First-principles data

amorphous Si₃N₄ with 4.3 NH₂ and 4.3 NH per 100 Å² of surface, bis(cyclopentadienyl)cobalt adsorbed, surface cell area 1.16 nm²; r2SCAN+rVV10 (remark: one patch of a glass that a learned potential made; the slab has a lower form); shortest H_mol···H_surf contact 2.15 Å; net QTAIM (Bader) charge of the adsorbed species -0.01 e